## clean TiN(100), reaction Mo(cht)(CO)3 → C10H7MoO3* + H* (by C-H scission, with the H going to the surface's N; Mo(cht)(CO)3 = tricarbonyl(cycloheptatriene)molybdenum), 1.16 nm² periodic slab model
RPBE//r2SCAN+rVV10 results
remark: r2SCAN+rVV10 missed its lab check on barriers
transition-state energy relative to the separated reactants: 2.11 eV

## amorphous SiO2 with 4.1 OH per nm², reaction [C2H3O2]* + HfCpCl3 → Cl* + [C2H3O2]Hf(C5H5)Cl2 (HfCpCl3 = trichloro(cyclopentadienyl)hafnium) at a full inhibitor layer of acetic acid (bound by AcOH + OH* → C2H3O2* + H2O; 3.4 per nm²), less one molecule per cell,, 1.45 nm² cell
HSE06-D3(BJ)//r2SCAN+rVV10 results
remark: not checked against measurements; an unconfirmed saddle; one patch of a glass that a learned potential made; the slab has a lower form
transition-state energy relative to the separated reactants: 0.18 eV
energy barrier with respect to the adsorbed state: 1.15 eV

## amorphous Si₃N₄ with 4.3 NH₂ and 4.3 NH per 100 Å² of surface, reaction RuO4 → RuO4* (in which the surface's Si-N bond parts) at a full inhibitor layer of benzotriazole (bound by benzotriazole + NH2* → C6H4N3* + NH3; 3.4 per nm²), less one molecule per cell,, 1.16 nm² periodic slab model
optB88-vdW//r2SCAN+rVV10 results
remark: not checked against measurements; from a constrained structure, not a true saddle; its edge-sharing tetrahedra may be unusually reactive; one patch of a glass that a learned potential made; the slab has a lower form
transition-state energy relative to the separated reactants: 3.80 eV
energy barrier with respect to the adsorbed state: 4.61 eV
ETS(inhibited) − ETS(uninhibited), each at its best site: 3.61 eV

## Mo (110), bare, reaction Mo(CO)6 → Mo(CO)5* + CO* at a full inhibitor layer of ethanethiol (bound by EtSH → C2H5S* + ½ H2; 5.9 per nm²), less one molecule per cell,, 1.54 nm² periodic slab model
rev-vdW-DF2//r2SCAN+rVV10 results
remark: not checked against measurements; from a constrained structure, not a true saddle; the inhibitors move aside, over an unknown barrier; the top may be a constrained point on the way into the layer
transition-state energy relative to the separated reactants: 1.30 eV
ETS(inhibited) − ETS(uninhibited), each at its best site: 5.92 eV

## Cu₂O(100) slab with 5.6 bridge-bonded OH per nm² (native Cu oxide model), reaction [C4H9O3P]H* + Hf(NMe2)4 → [C4H9O3P]Hf(NMe2)3* + HNMe2 (Hf(NMe2)4 = tetrakis(dimethylamido)hafnium) at a full inhibitor layer of butylphosphonic acid (bound by BuPO3H2 + OH* → PC4H10O3* + H2O; 5.6 per nm²), 1.43 nm² periodic slab model
r2SCAN+rVV10 results
remark: not checked against measurements; from a constrained structure, not a true saddle
transition-state energy relative to the separated reactants: 4.68 eV
energy barrier with respect to the adsorbed state: 5.24 eV

## Ru (0001), bare, reaction HfCpCl3 → C5H4Cl3Hf* + H* (by C-H scission; HfCpCl3 = trichloro(cyclopentadienyl)hafnium) at a full inhibitor layer of butanethiol (bound by BuSH → C4H9S* + ½ H2; 5.7 per nm²), less one molecule per cell,, 1.57 nm² periodic slab model
rev-vdW-DF2//r2SCAN+rVV10 results
remark: not checked against measurements; an unconfirmed saddle
transition-state energy relative to the separated reactants: 0.89 eV
energy barrier with respect to the adsorbed state: 1.35 eV
ETS(inhibited) − ETS(uninhibited), each at its best site: 2.86 eV

## non-crystalline Al₂O₃ with 7.2 surface OH groups per square nanometer, reaction O-H* + AlMe2(OiPr) → O-AlMe(OiPr)* + CH4 (AlMe2(OiPr) = isopropoxodimethylaluminium), 1.11 nm² periodic slab model
r2SCAN+rVV10 results
remark: this method missed its lab check on barriers; one patch of a glass that a learned potential made; the slab has a lower form
transition-state energy relative to the separated reactants: -1.90 eV

## W (110), bare, reaction HfCp(NMe2)3 → C11H22HfN3* + H* (by C-H scission; HfCp(NMe2)3 = (cyclopentadienyl)tris(dimethylamido)hafnium) at a full inhibitor layer of hexafluoroacetylacetone (enol) (bound by Hhfac → C5HO2F6* + ½ H2; 2.0 per nm²), less one molecule per cell,, 1.48 nm² periodic slab model
r2SCAN+rVV10 results
remark: not checked against measurements; an unconfirmed saddle
transition-state energy relative to the separated reactants: -1.68 eV
energy barrier with respect to the adsorbed state: 1.08 eV
ETS(inhibited) − ETS(uninhibited), each at its best site: 1.53 eV

## non-crystalline HfO₂ with 6.7 surface OH groups per square nanometer, reaction MoCl5 → MoCl4* + Cl* at a full inhibitor layer of (dimethylamino)trimethylsilane (bound by SiMe3(NMe2) + H* → SiC3H9* + C2H7N; 2.5 per nm²), less one molecule per cell,, 1.19 nm² periodic slab model
HSE06-D3(BJ)//r2SCAN+rVV10 results
remark: not checked against measurements; its electronic state is in doubt; one patch of a glass that a learned potential made
transition-state energy relative to the separated reactants: -0.56 eV
energy barrier with respect to the adsorbed state: 2.05 eV
ETS(inhibited) − ETS(uninhibited), each at its best site: 2.33 eV

## Cu (111), bare, reaction Ru(EtCp)2 → C14H17Ru* + H* (by C-H scission; Ru(EtCp)2 = bis(ethylcyclopentadienyl)ruthenium) at a full inhibitor layer of 1-octanethiol (bound by OctSH → C8H17S* + ½ H2; 6.1 per nm²), 1.48 nm² periodic slab model
r2SCAN+rVV10 results
remark: not checked against measurements; a structure isn't fully relaxed; a surface atom is drawn up, over an unknown barrier; from a constrained structure, not a true saddle
transition-state energy relative to the separated reactants: 9.06 eV
energy barrier with respect to the adsorbed state: 9.51 eV
ETS(inhibited) − ETS(uninhibited), each at its best site: 9.11 eV